Calculated properties

At the r²SCAN + T-matrix and Boltzmann transport level, interstitial F in wurtzite GaN (P63mc) (charge -1, no free-carrier scattering, 1e20 defects/cm³, averaged over directions) (remark: this method missed its lab check on dopants that give free carriers; the defect's scattering is probably a little low) shows a lattice thermal conductivity at 300 K (with only the defect's force-constant change, as if it had no mass) of 167 W/(m K). According to r²SCAN on r²SCAN+rVV10 geometries, a C atom (in C8H24N4Ta; bonded to 3 H and N; one of 8 alike) of reacted Ta(NMe2)5 (split into C6H18N3Ta (on Si) and 2 × C2H6N (on Si)) on pristine p(2×2)-reconstructed Si(100) with buckled dimers (coverage 0.85 × 10¹⁴ cm⁻²) (remark: other products may be lower) has a Bader charge of C (ground state) of 0.30 e, a Bader charge of C (with the core hole, counting its charge) of -0.76 e, an adsorbate's gain of Bader electrons with the core hole (which overstates the charge transfer) of 0.32 and a range of the initial-state C 1s shifts over the like atoms (highest less lowest) of 1.09 eV. According to ωB97M-V/C-PCM//B3LYP-D4, the aqueous cleavage of the Si-O bond of Si(C3H7)(OH)2-OSiH3 (a cluster model of a low-k film or a silane's monolayer) by water (+3 explicit H2O, pure H2O, associative) (remark: this method missed its lab check; the change with temperature is unreliable) has a log10 of the Eyring rate per bond in s⁻¹ (80 °C, in pure water) of -7.7 and a log10 of the Eyring rate per bond in s⁻¹ (160 °C, in pure water) of -5.8. According to r²SCAN on rescaled PBEsol geometries, a self-supporting film (orientation (111), thickness 1 nm) of Co (Fm-3m) (5 monolayers) (remark: a lower magnetic state may have been missed) has a largest atomic magnetic moment of 1.91 μB, a lowest atomic magnetic moment (negative if opposed to the largest) of 1.86 μB and a net sum of the atomic magnetic moments (per 5-atom cell) of 9.44 μB. At the r²SCAN+rVV10//rev-vdW-DF2 level, the elementary step Al(C2H5)Cl2* + * → AlCl2* + C2H5* on Al-terminated Al3Ta(110) (remark: this method puts whole depositions too far uphill) shows a reaction energy (each species adsorbed separately) of 0.70 eV. At the transition-state theory on r²SCAN+rVV10 (no better than guessing on published processes) level, the initial uptake of (cyclopentadienyl)trimethoxohafnium after the inhibitor acetylacetone (enol) (100 Pa; a full layer wherever it stays) on pair of bare W(110) and, as its reference, amorphous SiO2 with 4.1 OH/nm² (p_precursor = 10 Pa) (remark: this method missed its lab check on sticking probabilities; first steps on ideal surfaces, not a film's selectivity; one patch of a glass that a learned potential made; the slab has a lower form; this approach missed its lab check on selectivity; uptake on W(110) is rough) shows a log10 of the uptake rate on W(110) over that on SiO2 (150 °C) of -17.8, a log10 of the uptake rate on W(110) over that on SiO2 (250 °C) of -16.6 and a log10 of the uptake rate on W(110) over that on SiO2 (350 °C) of -15.2. At the r2SCAN meta-GGA level, 3C-SiC (F-43m) with P on 3.7% of the Si sites (1.8×10²¹ cm⁻³) (periodic array of neutral dopants, at the undoped r2SCAN lattice) (remark: not checked against measurements) shows a mean linear lattice strain if the cell were freed of -0.160 %, a linear lattice strain per dopant density of -0.89 Å³ and a calculated change in the band gap from the dopants' lattice strain alone of -0.003 eV. According to r2SCAN meta-GGA, O-site P (PO) in cuprite (Cu2O) has a unpaired electrons (charge 0) of 1, a unpaired electrons (charge -1) of 0.0 and a local moment on the P atom (charge 0, in its PAW sphere) of 0.08 μB. According to LAK ΔSCF on r²SCAN geometries, an O atom (bonded to 2 Hf at 2.00 Å and 1 Ti at 2.04 Å; 2.9 Å from the defect's centre; 2.0 Å into the amorphous HfO2 from the electrode's outer plane) at O on N's site (in the electrode's outer plane) in a stack of non-crystalline HfO2 confined between the (001) faces of two TiN electrodes (remark: atoms' shifts narrowly missed their lab check; one small model of the interface; the stack has a lower, rebuilt form; the oxide's binding energies are probably too high) has a core-level O 1s binding energy (from the Fermi level, calibrated to one measured line) of 531.02 eV. At the ωB97M-V//ωB97X-D3(BJ) level, gaseous B(tBu)Cl2 (name: (tert-butyl)dichloroborane) shows a change in the cation's energy on relaxing from the neutral's geometry of -0.86 eV. At the r²SCAN with spin–orbit coupling + Boltzmann transport with a constant mean free path level, Ru2Si (Pnma) (relaxed using the r2SCAN functional, b the shortest axis and c the longest) (remark: the same calculation in r2SCAN missed its lab check) shows an apparent carrier density from the size of the mean Hall coefficient at 295 K of 6.27 ×10²² cm⁻³ and a Hall mobility at 295 K per nm of mean free path of 0.757 cm²/(V s). According to harmonic transition-state theory on rev-vdW-DF2, HN(CH3)2(ads) → N(CH3)2(ads) + H(ads) on TiN(100) with mixed N/Ti termination (remark: this method missed its lab check on barriers) has a log10 of the forward rate constant in s⁻¹ (200 °C) of 2.8, a log10 of the forward rate constant in s⁻¹ (300 °C) of 4.5, a log10 of the forward rate constant in s⁻¹ (400 °C) of 5.8, a log10 of the backward rate constant in s⁻¹ (300 °C, per site at unit coverages) of 8.0 and a log10 of the reaction probability per collision from the gas (300 °C) of -4.0. At the scalar-relativistic r²SCAN level, an isolated pair of neutral Al and Ni atoms (lowest electronic state found, spin-unrestricted) shows an expectation value of S² (1.1 Å apart) of 0.76, an expectation value of S² (1.2 Å apart) of 0.77, an expectation value of S² (1.3 Å apart) of 0.77, an expectation value of S² (1.4 Å apart) of 0.77, an expectation value of S² (1.5 Å apart) of 0.77 and an expectation value of S² (1.6 Å apart) of 0.76. At the HSE06 on r²SCAN+rVV10 geometries level, Zn/Ti co-doped rocksalt AlN with 16.7% Zn and 16.7% Ti on the cation sites (stress-free, Al32Zn8Ti8N48 SQS supercell, one configuration) (remark: not checked against measurements) shows a highest filled level relative to the wurtzite phase's (aligned at the anions) of 0.22 eV and a lowest empty level relative to the wurtzite phase's (aligned at the anions) of -0.31 eV. According to DD-RSH-CAM, Rh on Si's site in 4H-SiC (P63mc) (on the 2b site with 4 C neighbours at a mean 1.89 Å) has a distance from the Rh atom to its nearest neighbour, C (charge -2) of 2.07 Å and a displacement of the Rh atom from the lattice site (charge -2) of 0.01 Å. At the r²SCAN+rVV10 level, the tetragonal (P42/nmc) phase of Hf0.5Zr0.5O2 doped with Fe on 18.8% of cation sites, with 4.69% of the O sites vacant for charge compensation (stress-free, Hf13Zr13Fe6O61 SQS supercell, one configuration) (remark: not checked against measurements; the tetragonal cell is distorted, and is tetragonal only on average) shows a shortest edge of the pseudocubic cell of 5.053 Å, a middle edge of the pseudocubic cell of 5.078 Å and a longest edge of the pseudocubic cell of 5.134 Å.